Crystal, Space group, Case, Theory, Remark, Result
Si surface vacancy on MnP-structured PdSi(001) with Si termination, -, "bulk-truncated surface, most stable termination", DFT-PBEsol, the same calculation in r2SCAN missed its lab check on pure metals' adatoms; its lowest form is 2 × Si vacancy plus Si adatom; a lower path may exist; a lower form of the defect may exist; may depend on the cell's size; may not be converged with the cell's size; this ideal face wouldn't be stable in equilibrium, "migration energy along [010] 1.27 eV; migration barrier along [010] relative to the lowest metastable state on the path 0.77 eV; TS energy along [010] relative to the unreconstructed defect 0.94 eV; energy barrier to migration at right angles to [010] 1.35 eV; ΔE_mig (⊥ [010], relative to lowest metastable state on path) 1.02 eV"
TiSi2, Fddd, "vacancy-assisted iridium migration, substituting for Ti, as a complex with a vacant Ti site, axes ordered a < b < c", RPBE on r2SCAN geometries, not checked against measurements; an upper bound; activation energies built on it missed their lab check, "migration energy along [1-10] 3.82 eV; upper limit on the migration energy for diffusion in all three dimensions 4.06 eV; E_saddle,max (solute hops) − E_min (solute–vacancy pair) 3.73 eV"
Ti2AlN, P63/mmc, Nb migration by the interstitial mechanism, RPBE on r2SCAN geometries, not checked against measurements, "E_m in the (001) plane 0.57 eV; solution energy at the highest saddle point, relative to bulk Nb 3.77 eV"
diffusion of the pair of substitutional Ni and a vacancy on Ru sites in bulk CsCl-type RuAl, -, -, DFT-PBEsol, not checked against measurements, migration energy 2.25 eV
Ta2AlC, P63/mmc, "Na migration by the vacancy mechanism, on Al's site, paired with a vacancy of Al", RPBE on r2SCAN geometries, not checked against measurements; activation energies built on it missed their lab check, "E_m in the (001) plane 0.80 eV; E_saddle,max (solute hops) − E_min (solute–vacancy pair) 0.68 eV"
TiC, Fm-3m, "Ti migration by the vacancy mechanism, self-diffusion", HSE06 on r2SCAN geometries, not checked against measurements; a lower path may be missing; a hybrid on so coarse a k-mesh is unreliable in a metal; activation energies built on it missed their lab check, E_m (3D) 5.19 eV
HfB2, P6/mmm, diffusion of interstitial aluminum, PBEsol on r2SCAN geometries, not checked against measurements, "E_m (3D) 3.96 eV; true interstitial energy above the ground-state configuration on a host lattice site 3.69 eV; E_m for the direct interstitial mechanism, solute never residing on a host site 0.27 eV"
HfN, Fm-3m, "vacancy-assisted yttrium migration, occupying the Hf lattice site, associated with a missing Hf atom", optB86b-vdW on r2SCAN geometries, not checked against measurements; activation energies built on it missed their lab check, "E_m (3D) 4.71 eV; E_saddle,max (solute hops) − E_min (solute–vacancy pair) 4.32 eV"
Nb4N3, I4/mmm, diffusion of interstitial platinum, DFT-r2SCAN, not checked against measurements, "E_m in the (001) plane 3.31 eV; upper limit on the migration energy for diffusion in all three dimensions 3.96 eV; solution energy at the highest saddle point, relative to bulk Pt 7.20 eV"
Ti2CN, I41/amd, "diffusion of interstitial beryllium, alloy with ordered site occupancies", RPBE on r2SCAN geometries, not checked against measurements, "migration energy along [100] 1.69 eV; E_m (3D) 1.82 eV; solution energy at the highest saddle point, relative to bulk Be 4.85 eV"
ZrC, Fm-3m, "Os migration by the vacancy mechanism, on Zr's site, paired with a vacancy of Zr", PBEsol on r2SCAN geometries, not checked against measurements; a lower path may be missing; activation energies built on it missed their lab check, "E_m (3D) 5.78 eV; E_saddle,max (solute hops) − E_min (solute–vacancy pair) 5.50 eV"
Ru2Al3, I4/mmm, "vacancy-assisted zirconium migration, occupying the Al lattice site, associated with a missing Al atom", PBEsol on r2SCAN geometries, "not checked against measurements; a lower, disordered structure isn't counted; an upper bound; activation energies built on it missed their lab check", "E_m in the (001) plane 1.34 eV; upper limit on the migration energy for diffusion in all three dimensions 3.80 eV; E_saddle,max (solute hops) − E_min (solute–vacancy pair) 0.71 eV"
C-type Sc2O3, -, "diffusion of interstitial germanium, path: the lowest for long-range travel, charge +4", DFT-r2SCAN, not checked against measurements, "migration barrier 1.78 eV; volume of migration, defined as +∂E_m/∂p 5.9 Å^3; dE_m/dε for in-plane biaxial strain, (001) plane (ε > 0 in tension, min. over orientations) -267 meV/%; biaxial strain sensitivity of the activation energy for migration, (001) plane, tension positive, signed maximum over orientations 51 meV/%; minimum strain derivative of the migration barrier over orientations, uniaxial stress along [110] (tensile strain positive) -187 meV/%; max. dE_m/dε over orientations (uniaxial stress ∥ [110], tensile ε > 0) 99 meV/%"
NbB2, P6/mmm, "vacancy-assisted beryllium migration, occupying the Nb lattice site, associated with a missing Nb atom", DFT-r2SCAN, not checked against measurements; the ideal crystal is unstable in this method; activation energies built on it missed their lab check, "E_m in the (001) plane 5.28 eV; upper limit on the migration energy for diffusion in all three dimensions 7.36 eV; E_saddle,max (solute hops) − E_min (solute–vacancy pair) 5.28 eV"
TiN, Fm-3m, "vacancy-assisted calcium migration, occupying the Ti lattice site, associated with a missing Ti atom", PBEsol on r2SCAN geometries, not checked against measurements; activation energies built on it missed their lab check, "E_m (3D) 3.86 eV; E_saddle,max (solute hops) − E_min (solute–vacancy pair) 3.25 eV"
diffusion of the interstitial B along the coincidence interface of tetragonal MoSi2(110) with N-terminated TiN(111), -, "4:9 heterointerface supercell, azimuthal angle 0.1°, misfit strain of 0.9% and 0.6% accommodated in TiN", DFT-r2SCAN, this method missed its lab check; an idealized interface; some host atoms leave their sites in the lowest form, "migration energy along [-111] 2.46 eV; in-plane migration barrier perpendicular to [-111] 2.46 eV; migration barrier along the easiest direction, referenced to bulk 0.31 eV; migration barrier in the easiest direction minus the bulk's, plus the segregation energy -2.29 eV"